Computed values

At the HSE06//r2SCAN+rVV10 level, a rearranged form of bare monoclinic HfO2(001), after replacing 0.9 O per nm² by 2 Cl each (1.05 nm² cell) shows a change in the vacuum level from the unmodified surface, with potentials aligned deep in the slab of 0.34 eV.
At the r2SCAN+rVV10 level, Si(111), with one H on each top Si atom, after adsorbing 5.2 HF per nm² (1.15 nm² cell) (remark: a rebuilt layer, which a real surface needn't reach; this method missed its lab check on level shifts) shows a change in the vacuum level from the unmodified surface, with potentials aligned deep in the slab of 0.81 eV.